Calculated properties

P on the N site (site 5 of 5) in Hf6Zr2CN7 (space group Pmmm, no. 47) (on 1 of 14 sublattice sites) was studied in optB88-vdW (remark: doubtful: it includes the strain energy of another functional's geometry), where its substitutional energy equals 3.61 eV. Within r²SCAN+D3(BJ), Zr2PdAl(110) surface (space group P4/mmm, no. 123) (4.2-Å-thick slab) is found to have a near-Fermi-level density of states (DOS, window half-width ≈ 0.2 eV) of 1.393 states/eV per atom.